Calculated properties

Compound	Space group	Case	Theory	Remark	Result	measured
tetragonal SnCd<sub>4</sub>S<sub>5</sub>	I4/mmm, #139	(001) surface, 13.6 Å film	hybrid DFT (HSE06)	-	theoretical band-gap energy 0.00 eV	-
serrabrancaite (H<sub>2</sub>MnPO<sub>5</sub>)	-	-	HSE12	not the ground state	theoretical width of the largest electronic gap close to E<sub>F</sub> 4.192 eV; theoretical HOMO-LUMO gap 4.192 eV; max. atomic spin moment m<sub>s</sub> 3.505 μB	-
monoclinic Ga<sub>2</sub>Ba<sub>4</sub>O	P2<sub>1</sub>/m, #11	Si substituting for Ga (7-fold site), 1 in 8	DFT (r2SCAN)	-	lattice parameter along the a axis 8.062 Å; cell parameter along the b axis 7.429 Å; c-axis length 8.788 Å; average distance from the impurity site to its closest neighbour 2.611 Å; relative change in mean atomic volume -1.276 %	-
monoclinic In<sub>3</sub>PAs<sub>2</sub>	Pm, #6	Fe substituting for In (site 3 of 6), 16.7% Fe	DFT (PBEsol)	doubtful: the moment doesn't fit the electron count, so bands are partly filled on this k-mesh	theoretical HOMO-LUMO gap 0.000 eV	-
NbBSe	R-3m	neutral Se vacancy, 24-atom cell, from the pure elements	rev-vdW-DF2	-	E<sub>form</sub> 2.44 eV	-
monoclinic Ca<sub>6</sub>O<sub>5</sub>F	C2/m, #12	Cl substituting for O (site 3 of 3), 1 in 15	DFT (PBEsol)	-	DOS near E<sub>F</sub> (about ±0.4 eV) 0.225 states/eV per atom	-
Al2PAs	P-4m2	Ge substituting for As, 1 in 8	DFT (PBEsol)	-	theoretical width of the largest electronic gap close to E<sub>F</sub> 0.828 eV; theoretical HOMO-LUMO gap 0.000 eV	-
ZnGeN2	R3m	neutral Ge vacancy, 28-atom cell, from the pure elements	DFT (r2SCAN)	-	E<sub>form</sub> 4.60 eV	-
Al<sub>4</sub>Ir<sub>2</sub>Mn	-	slab cut parallel to the (0001) plane, about 13 Å thick (on the ordered crystal's own axes), with Ga for the outermost Al	hybrid DFT (HSE06)	-	net magnetic moment μ 0.47 Bohr magnetons per atom	-
rhombohedral YSbO<sub>3</sub>	R3m, #160	-	DFT (r2SCAN)	-	formation enthalpy -2.66 eV atom⁻¹	-
rhombohedral CaB<sub>2</sub>GeO<sub>6</sub>	R-3, #148	Ga substituting for Ge, 1 in 4	DFT (PBEsol)	-	substitution energy E<sub>sub</sub> 1.78 eV	-
tetragonal NiSrSi<sub>3</sub>	I4mm, #107	(100) surface, 6.2 Å film	DFT-LDA	doubtful: it includes the strain energy of another functional's geometry	surface energy σ 1.22 J/m2	-
Ti5Cu3	P4/mmm	-	hybrid DFT (HSE06)	-	DOS near E<sub>F</sub> (about ±0.4 eV) 0.565 states/eV per atom	-
cubic ZnAu<sub>2</sub>Mn	Fm-3m, #225	(110) surface, 6.6 Å film	DFT (r2SCAN)	-	vacuum work function 4.53 eV	-
hexagonal Ni<sub>2</sub>W	P6/mmm, #191	neutral antisite W on the Ni sublattice, 36-atom cell	DFT (r2SCAN)	doubtful	DOS near E<sub>F</sub> (about ±0.4 eV) 0.779 states/eV per atom	-
cubic CuPt<sub>7</sub>	Fm-3m, #225	Co substituting for Pt (next to 12 Pt), 1 in 28	hybrid DFT (HSE06)	doubtful	total magnetization of the cell 8.138 μB	-
trigonal Mo<sub>3</sub>Nb<sub>3</sub>CN<sub>5</sub>	P3m1, #156	-	DFT (r2SCAN)	-	lattice parameter along the a axis 2.949 Å; c-axis length 16.55 Å	-
tetragonal Fe<sub>2</sub>Ge	I4/mmm, #139	(100) surface, 7.6 Å film	r2SCAN+rVV10	-	net magnetic moment μ 1.81 Bohr magnetons per atom	-
tetragonal Ta<sub>2</sub>ZrHfSi<sub>2</sub>	I4mm, #107	(100) surface, 9.5 Å film	hybrid DFT (HSE06)	-	vacuum work function 4.02 eV	-
monoclinic Nb<sub>3</sub>Ti<sub>3</sub>C<sub>2</sub>As<sub>2</sub>	Cm, #8	-	DFT (PBEsol)	-	DOS near E<sub>F</sub> (about ±0.4 eV) 0.483 states/eV per atom; ΔE<sub>mix</sub> vs. Cmcm Nb<sub>3</sub>CAs and Cmcm Ti<sub>3</sub>CAs -12.04 meV/atom	-
rhombohedral AlLaO<sub>3</sub>	R-3c, #167	Re substituting for Al, 1 in 8	hybrid DFT (HSE06)	-	theoretical width of the largest electronic gap close to E<sub>F</sub> 2.279 eV; theoretical HOMO-LUMO gap 2.034 eV; total magnetization of the cell 2 μB; max. atomic spin moment m<sub>s</sub> 1.709 μB	undoped AlLaO3 (perovskite, R-3c): band gap = 5.6 eV
tetragonal CuIrMg<sub>4</sub>	I422, #97	Cd substituting for Mg, 1 in 32	DFT (PBEsol)	-	DOS near E<sub>F</sub> (about ±0.4 eV) 0.286 states/eV per atom	-
rhombohedral WS<sub>2</sub>	-	2D slab, 4 layers	PET-MAD-S 1.6+D3(BJ) (machine-learned potential)	-	cleavage energy E<sub>cl</sub> 0.56 J/m2	-
orthorhombic MgCaS<sub>2</sub>	Cmcm, #63	(001) surface, 13.7 Å film	PBEsol+D3(BJ)	-	ionization potential 5.15 eV	-
trigonal Pd<sub>2</sub>ScMg<sub>2</sub>	P-3m1, #164	(11-20) surface, 9.0 Å film	hybrid DFT (HSE06)	-	theoretical band-gap energy 0.00 eV	-
Cr2Rh5	-	(001) film, about 10 Å thick ({11-23} on the underlying hexagonal axes), with Ir for the outermost Rh	N12	-	net magnetic moment μ 0.14 Bohr magnetons per atom	-
tetragonal GaFe<sub>6</sub>Si	P4/mmm, #123	-	DFT (PBEsol)	-	lattice parameter along the a axis 3.954 Å; c-axis length 5.614 Å	-
trigonal Ti<sub>6</sub>O	P-31c, #163	C substituting for O, 1 in 6	DFT (PBEsol)	-	substitution energy E<sub>sub</sub> 4.28 eV	-
monoclinic Sc<sub>6</sub>CN<sub>2</sub>	C2/m, #12	(100) surface, 6.9 Å film	DFT (r2SCAN)	-	DOS near E<sub>F</sub> (about ±0.2 eV) 0.818 states/eV per atom	-
CsKAgSb	Ama2	-	r2SCAN+D3(BJ)	-	electron band mass 0.69 m_e	-
trigonal Zn<sub>2</sub>BeMgTe<sub>4</sub>	P3m1, #156	neutral missing Te atom (next to 3 Mg and 1 Zn), 32-atom cell	DFT (r2SCAN)	-	mean outward displacement of first-shell atoms from the defect site -0.231 Å; largest displacement of a host atom 0.514 Å	-
triclinic Al<sub>2</sub>Ga<sub>4</sub>PSb<sub>2</sub>As<sub>3</sub>	P1, #1	-	PET-OMat-S (machine-learned potential)	-	Hill shear modulus 35.51 GPa; Young's modulus E in the Hill approximation 88.01 GPa; maximum zone-centre phonon frequency ω<sub>max</sub> of the modelled cell 350.9 cm^-1; ΔE<sub>mix</sub> vs. R3 Ga<sub>4</sub>Al<sub>2</sub>PAs<sub>5</sub> and R3 Ga<sub>4</sub>Al<sub>2</sub>PSb<sub>5</sub> 11.62 meV/atom; isotropic Poisson ratio (VRH) 0.239; calculated Vickers hardness (empirical relation) 5.362 GPa	-